Calculated properties

Q: What does r2SCAN, for the best-conducting or the mean polarisation give for Au₃Pd₂Sr₃ (P-62m, #189) (remark: above a zero of ε1 at 5.65 eV that is too damped to count)?
A: The energy of the first plasmon for the polarisation of highest conductivity or averaged over polarisations is 7.42 eV.

Q: What does r2SCAN+rVV10 give for In₂S₂Te (Cc, #9)?
A: The magnetic moment per atom is 0.00 Bohr magnetons per atom.

Q: What does r²SCAN give for SrCa3Mg4Si8O24 (P2)?
A: The electronic contribution to the dielectric constant is 2.87.

Q: What does time-dependent r2SCAN give for Cr₃IrN (Pm-3m, #221)?
A: The energy of the dominant peak in the electron energy-loss spectrum from time-dependent DFT is 26.2 eV.

Task: estimate the a thermal average over PBEsol's bands (fitted to HSE06's) result for cotunnite-type BaBrCl.
Answer: n-type conductivity effective mass from HSE06 bands 0.632 m0

Q: What does r²SCAN give for Ba₃O₇Sr₄ (R-3m, #166) (temperature: 300)?
A: The r2SCAN Boltzmann-transport lattice thermal conductivity κ_l along the best-conducting direction at 300 K is 3.85 W m-1 K-1, the average lattice thermal conductivity κ_L at 300 K without isotope scattering (Boltzmann transport equation, r2SCAN) is 3.73 W m-1 K-1, the r2SCAN BTE 4ph share of heat-carrying phonon scattering at T = 300 K is 13.9 %, the phonon mean free path at 50% cumulative lattice thermal conductivity at 300 K (BTE, r2SCAN) is 16.6 nm, the lattice contribution to the thermal conductivity along a at 300 K (Boltzmann transport, r2SCAN functional) is 3.85 W m-1 K-1 and the κ_ph(300 K) parallel to b from the Peierls–Boltzmann equation at the r²SCAN level is 3.85 W m-1 K-1.

Q: What does r²SCAN give for B₄CrV (P6/mmm, #191)?
A: The formation energy is -0.56 eV per atom.

Q: What does r2SCAN+rVV10 give for AsF₆Na (R-3, #148)?
A: The cell volume per atom is 12.7 Å3/atom.

Q: What does r2SCAN+DMFT at 600 K with a fixed double counting, paramagnetic, with an assumed rate for phonons give for Tm2Fe17C3 (R-3m)?
A: The DMFT resistivity at 600 K is 102 μΩ·cm and the Seebeck coefficient S of the paramagnetic phase at T = 600 K from DMFT is -2 μV K⁻¹.

Q: What does a calculation of the electrons' pair interaction (RPA screening on LDA's bands, with Morel-Anderson retardation) give for Ge₂HfNi₃ (C2/m, #12)?
A: The Coulomb pseudopotential μ* for a phonon energy of 25 meV is 0.11.

Task: estimate the r²SCAN result for Ag₃Y₂ (I4/mmm, #139).
Answer: G 27 GPa and E-modulus 73 GPa

Task: estimate the Boltzmann equation in r2SCAN result for AlCo₃Mg₂S₈ (R-3m, #166).
Answer: proportion of κ_L due to wave-like phonon tunnelling at 300 K (Boltzmann equation, r2SCAN) 1.49 %, max-to-min anisotropy ratio of the phonon thermal conductivity at 300 K from r²SCAN BTE calculations 1.08, lattice contribution to the thermal conductivity along the least conducting axis at 300 K, calculated by solving the BTE with the r²SCAN functional 17.30 W m-1 K-1, mean phonon Γ/ω at 300 K (r2SCAN BTE) 0.51 % and average lattice thermal conductivity at 300 K (r2SCAN) 18.3 W m-1 K-1